crystal	space group	case	theory	remark	result
Zr2Pt2Se5Te3	P3m1	+2.4% biaxial strain in the (0001) plane, other dimensions held	TASK	-	density of states N(E) averaged over approximately EF ± 0.4 eV 0.269 states/eV per atom
cubic Ga4Sb3N	Pm-3m	-	PET-OMat-S (machine-learned potential)	without LO-TO splitting	highest optical phonon frequency at Γ 176 cm⁻¹